Simulation summary

According to AM05+U, EuIr3B2 (P6/mmm, hexagonal) has a net moment of 1.16 μB per atom.